Simulation summary

- clean Ru(0001) surface, reaction [C4H9S]* + HfCpCl3 → Cl* + [C4H9S]Hf(C5H5)Cl2 (HfCpCl3 = trichloro(cyclopentadienyl)hafnium) at a full inhibitor layer of butanethiol (bound by BuSH → C4H9S* + ½ H2; 5.7 per nm²), less one molecule per cell,, 1.57 nm² supercell: r2SCAN+rVV10 (remark: not checked against measurements) energy of the separated products relative to the separated reactants 0.83 eV